r2SCAN+rVV10 with spin–orbit coupling predicts that Ta on W's site beside an adatom of H in free-standing monolayer 2H-WSe2 (remark: the same atoms are lower as another defect; such values missed their lab check) has a transition level above valence band (0/-1) of 1.54 eV, a transition level below conduction band (0/-1) of -0.13 eV, a transition level relative to the vacuum level (0/-1) of -3.55 eV, a transition level above valence band (-1/-2) of 2.04 eV, a transition level below conduction band (-1/-2) of -0.63 eV and a transition level relative to the vacuum level (-1/-2) of -3.05 eV. HSE06 hybrid DFT gives $\mathrm{Mo_{i}}$ in monoclinic ScAl$_{7}$N$_{8}$ in Cm, no. 8 (an ordered alloy) (remark: a lower state may be missing; less sure for a partly filled d or f shell; an unsure finite-size correction; a charge may not be stable; the host's gap may be too narrow; this method missed its lab check) a transition level above valence band (+5/+4) of 0.81 eV and a transition level below conduction band (+5/+4) of 4.57 eV. DD-PBE0 on r2SCAN geometries gives interstitial Cu in a-Si:H with 10 at.% H (mean over cells' lowest sites) (remark: not checked against measurements; a learned potential made the glass; charge or spin leaves the guest in some cells) a transition level above valence band (+1/0) of 0.85 eV and a transition level above valence band (0/-1) of 0.86 eV. G0W0 from r2SCAN + r2SCAN relaxation energies predicts that $\mathrm{Ar_{i}}$ in zircon (ZrSiO$_{4}$) (remark: the carriers may be the host's own; a lower state may be missing; the guest may have taken a host atom's site; the host's gap may be too narrow; the carriers probably lie mostly on the host's atoms; not converged with the cell's size; not checked against measurements) has a transition level above valence band (+2/0) of 1.85 eV. DD-RSH-CAM predicts that $\mathrm{B_{i}}$ in bixbyite dysprosium(III) oxide (remark: a lower state may be missing; the host's gap may be too wide; this method missed its lab check; 4f levels left out) has a transition level above valence band (+3/+2) of 4.80 eV, a transition level below conduction band (+3/+2) of 1.93 eV, a transition level above valence band (+2/+1) of 5.08 eV, a transition level below conduction band (+2/+1) of 1.66 eV, a transition level above valence band (+1/0) of 5.56 eV and a transition level below conduction band (+1/0) of 1.17 eV. HSE06 hybrid DFT predicts that $\mathrm{Li_{Al}}$ in corundum (aluminium oxide) (in its lowest form at each charge) (remark: not checked against measurements) has a transition level above valence band (0/-1) of 1.19 eV, a pressure coefficient of the transition level's height above the valence band (0/-1) of 1 meV/GPa and a pressure coefficient of the transition level's depth below the conduction band (0/-1) of 50 meV/GPa. G0W0 from r2SCAN + r2SCAN relaxation energies predicts that $\mathrm{Ta_{i}}$ in baddeleyite (zirconium oxide) (remark: a lower state may be missing; spin-orbit coupling matters here, and is left out; less sure for a partly filled d or f shell; an unsure finite-size correction; the host's gap may be too narrow; not converged with the cell's size; not checked against measurements) has a transition level above valence band (+5/+4) of 2.31 eV and a transition level above valence band (+4/+3) of 3.02 eV. r2SCAN with HSE06 band edges gives $\mathrm{Cl_{As}}$ in cubic boron monoarsenide (remark: a lower state may be missing) a transition level above valence band (+1/0) of 0.91 eV and a transition level below conduction band (+1/0) of 0.92 eV. r2SCAN+rVV10 with HSE06 band edges gives interstitial Zn in 2H-MoSe2 in P63/mmc (remark: a lower state may be missing) a transition level above valence band (+2/+1) of 0.47 eV, a transition level below conduction band (+2/+1) of 0.92 eV, a transition level above valence band (+1/0) of 0.76 eV and a transition level below conduction band (+1/0) of 0.63 eV. r2SCAN meta-GGA gives interstitial oxygen in low-density amorphous InGaZnO$_{4}$ (4.75 g/cm³) (at a site where it rests at charge 0 as a peroxide ion, with O bonded to Ga at 1.84 Å, and O bonded to Zn at 1.90 Å, In at 2.18 Å) (remark: a learned potential made the glass; not checked against measurements, and a related check on crystals missed; one site in one model) a transition level above valence band (0/-2) of 0.64 eV. r2SCAN meta-GGA predicts that $\mathrm{As_{N}}$ in beta-trisilicon tetranitride (in its lowest form at each charge) (remark: its two charges lie on unlike sites or axes; not checked against measurements) has a transition level above valence band (+2/0) of 1.00 eV, a pressure coefficient of the transition level's height above the valence band (+2/0) of -8 meV/GPa and a pressure coefficient of the transition level's depth below the conduction band (+2/0) of 22 meV/GPa. HSE06 hybrid DFT predicts that N on B's site in free-standing monolayer h-BN (remark: such values missed their lab check) has a transition level above valence band (+1/0) of 1.29 eV, a transition level relative to the vacuum level (+1/0) of -5.28 eV, a transition level above valence band (0/-1) of 5.79 eV and a transition level relative to the vacuum level (0/-1) of -0.78 eV. DD-r2SCAN predicts that $\mathrm{Rh_{Si}}$ in 4H-carborundum in P6$_{3}$mc, no. 186 (in its lowest form at each charge) (remark: not checked against measurements) has a transition level above valence band (+1/0) of 1.70 eV, a pressure coefficient of the transition level's height above the valence band (+1/0) of 6 meV/GPa and a pressure coefficient of the transition level's depth below the conduction band (+1/0) of -3 meV/GPa. r2SCAN with HSE06 band edges predicts that $\mathrm{Cl_{i}}$ in magnesium aluminum oxide spinel in Fd$\bar{3}$m, no. 227 (remark: a lower state may be missing; not converged with the cell's size; a charge may not be stable; an unsure finite-size correction; the carriers may be the host's own; the host's gap may be too narrow) has a transition level above valence band (+3/+2) of 0.14 eV and a transition level below conduction band (+3/+2) of 7.04 eV. HSE06 hybrid DFT predicts that $\mathrm{Ir_{Hf}}$ in monoclinic hafnium dioxide (net spin 0 μB at charge -5 and 1 μB at charge -6, in a metastable form at charge -5) (remark: the same atoms are lower as another defect; an unsure charge correction) has a transition level above valence band (-5/-6) of 5.62 eV and a transition level below conduction band (-5/-6) of 0.10 eV. HSE06 hybrid DFT predicts that interstitial Pt in α-quartz SiO2 in P3221 (net spin 0 μB at charge 0 and 1 μB at charge -1) (remark: one charge is never the lowest (negative U)) has a transition level above valence band (0/-1) of 6.44 eV and a transition level below conduction band (0/-1) of 1.39 eV.